First-principles data

Formula  Theory  Remark  High-pressure-limit log₁₀(reaction efficiency per collision) at 100 °C  High-pressure-limit log₁₀(reaction efficiency per collision) at 200 °C  High-pressure-limit log₁₀(reaction efficiency per collision) at 300 °C  High-pressure-limit log₁₀(reaction efficiency per collision) at 400 °C
protolysis reaction Ga(CH₃)₃(g) + CH₃C(O)OH(g) → Ga(CH₃C(O)O)(CH₃)₂(g) + CH₄(g)  transition-state theory with Eckart tunneling on ωB97M-V//ωB97X-D3(BJ)  this method missed its lab check on rates; overstated, as the saddle lies below the reactants  -2.0  -2.7  -3.2  -3.4
the gas-phase ligand exchange NbHF4 + SiH4 → NbH2F3 + SiH3F  transition-state theory with Eckart tunneling on ωB97M-V//ωB97X-D3(BJ)  not checked against measurements  -14.6  -12.4  -10.9  -9.9